Simulation summary

Formula	Space group	System	Functional	Remark	Vacuum work function [eV]
RuCo	P2/m	(001) surface, 12.7 Å film	PW91	doubtful	4.77